At the hybrid DFT (HSE06) level, CuGePS [R3m] shows a calculated smallest valence-to-conduction band gap at the same k-point of 0.651 eV, a Hill shear modulus of 46.42 GPa, a Young's modulus E in the Hill approximation of 117.6 GPa, a C11 of 150.1 GPa, a C12 of 52.88 GPa and a C13 of 44.32 GPa.